compound & system & theory & remark & bonded O–Si distance [Å] & bond length between surface O and adsorbate Al [Å] \\
\hline
α-cristobalite SiO2(101) with 4.9 single silanols per nm² & surface O atom (bonded to Si, and to Al of the adsorbate; 0.4 Å below the adsorbate-free surface's top heavy atom) beside the adsorbed product of the step O-AlMe(OiPr)* + NH3 → O-Al(NH2)(OiPr)* + CH4 (earlier: AlMe2(OiPr) monomer binds at O-H and loses Me as CH4), coverage 0.61 per nm² & r²SCAN+rVV10 & the product may have lower forms & 1.59 & 1.72 \\